At the LAK on r2SCAN geometries level, an O atom (bonded to 1 In and 2 Ga; 3.40 Å from the defect) at interstitial H (charge +1; as a hydroxyl; nearest metals Ga at 2.4 Å, Ga at 2.7 Å, Zn at 2.7 Å, Ga at 2.8 Å and Ga at 3.2 Å) in InGaZnO4 in the amorphous phase (remark: such values missed their lab check; a learned potential made the glass; includes a lasting rearrangement of the glass) shows a quadrupole coupling C_Q of ¹⁷O of 4.94 MHz.